| crystal | space group | system | theory | remark | result |
|---|---|---|---|---|---|
| CH3CH(CH3)NCHCH3 adsorbed on Al/Ni-terminated NiAl(110) | - | - | rev-vdW-DF2 | - | nearest surface Al distance from adsorbate N 2.07 Å; maximum C-C bond length within the adsorbate 1.53 Å; longest carbon-nitrogen bond length in the adsorbate 1.48 Å |
| SiH₃SiH₂ adsorbed on the Ru(0001) surface precovered with 11.8 × 10^14 Si atoms/cm² | - | slab area 1.02 × 10⁻¹⁴ cm² per cell | RPBE//rev-vdW-DF2 | the same calculation in rev-vdW-DF2 missed its lab check on clean surfaces; the surface itself rearranges; the layer rearranges into a lower form than its reference | reaction energy of formation from gaseous SiH₄ and gaseous H₂ -0.46 eV |
| gas-phase reaction ZrI4 → ZrI3 + I | - | - | CCSD(T)//PBE0-D3(BJ) | not checked against measurements | ΔH_diss(298 K) of the bond 330.3 kJ/mol |
| hydrogenated a-Si containing 10 atomic percent hydrogen (represented by H₁₂Si₁₀₈) | - | one NO molecule, guest in the most stable position of one cell, its centre 2.51 Å from the nearest atom of the empty glass, nearest guest–host pair N–H at 2.36 Å | rev-vdW-DF2 on r2SCAN+rVV10 geometries | not checked against measurements; a learned potential made the glass; the search can miss sites where the gas takes an electron or reacts; for the intact gas, which may also react with the glass | dissolution energy (referenced to the free gas, negative if favorable) -0.29 eV |
| (Gd,Ce):HfO₂, tetragonal P42/nmc, 12.5% Gd plus 6.25% Ce cation-site substitution with compensating vacancies on 3.12% of O sites | - | fully relaxed Hf₂₆Gd₄Ce₂O₆₂ supercell, one special quasi-random structure | r2SCAN+rVV10 | the tetragonal cell is distorted, and is tetragonal only on average | CN_eff(Gd) 7.2; mean bond distance of Gd to its bonded neighbours 2.339 Å; CN_eff(Hf) 6.6; mean bond distance of Hf to its bonded neighbours 2.131 Å; CN_eff(Ce) 7.4; mean bond distance of Ce to its bonded neighbours 2.329 Å |
| the aqueous equilibrium [Zn(NH3)5]²⁺ + NH3 ⇌ [Zn(NH3)6]²⁺ | - | - | ωB97M-V/SMD//B3LYP-D4 with 12 explicit outer waters | this method missed its lab check; the method's mean absolute error on like measurements is 1.8 log units | log K for binding at 25 °C 0.2; standard Gibbs free energy of reaction at 25 °C -1.1 kJ/mol |
| H-terminated Si(100)-(2×1), one H per dimer atom | - | etch step (*Si)2(*SiH)SiH + H2O(g) + H2O(g) → (*Si)2SiH(OH) + *SiH2 + H2O(g) (H2O breaking the Si-Si dimer bond, with a second H2O as the proton's relay), periodic surface cell, 1.18 nm² in area | HSE06-D3(BJ)//r2SCAN+rVV10 | not checked against measurements | co-adsorption energy of both molecules before reaction (negative if bound) -0.51 eV; overall reaction energy, separated reactants to separated products -0.67 eV; energy of the separated products relative to the separated reactants, at the most favourable site found -0.72 eV; E(adsorbed products) − E(separated reactants) -0.96 eV; E_des of the gaseous product 0.29 eV |
| CHCHCHCHCHCHCCH adsorbed on Al-terminated θ-CuAl2(001) | - | - | r2SCAN+rVV10//rev-vdW-DF2 | the same calculation in rev-vdW-DF2 missed its lab check | reaction energy of formation from gaseous CH₄ and gaseous H₂ 9.52 eV |
| clean a-InGaZnO₄ slab | - | reaction HfCl3* → HfCl2* + Cl* (further dissociation; following HfCl4 → HfCl3* + Cl*; the grafted Hf is bonded to three O of the surface), simulation box cross-sectional area: 1.16 nm2 | HSE06-D3(BJ)//r2SCAN+rVV10 | not checked against measurements; one patch of a glass that a learned potential made | reaction energy (to the product, at the best site found) -0.28 eV |
| gas-phase reaction MoCl4(thf)2 + H2 → MoHCl3(thf)2 + HCl | - | thf: tetrahydrofuran | r2SCAN-D4//PBE0-D3(BJ) | not checked against measurements; oxidative addition wasn't searched | single-step enthalpy of the transition state relative to separated reactants at 298 K 128.0 kJ/mol |
| FeF(CO) + F⁺ + 2e⁻ channel in the electron ionization of gas-phase FeF₂(CO) | - | - | ωB97M-V//ωB97X-D3(BJ) | not checked against measurements | thermochemical reaction threshold ΔE(0 K) 22.44 eV |
| zinc-blende GaAs | #216 | V_Ga–V_As, charge +1, spin 1/2, about Cs symmetry, nucleus: As with 3 Ga at 2.45 Å, with the most spin | r2SCAN on HSE06 geometries | sensitive to the k-mesh | N↑ − N↓ in the atom's Voronoi cell 0.400 electrons |